Pt3ZnS5O (Amm2) by SevenNet-0 (machine-learned potential) (remark: doubtful: the cell and its end members may not have kept one structure) => excess enthalpy over a mechanical mixture of Cmmm Pt3ZnO6 and Cmmm Pt3ZnS6 30.99 meV/atom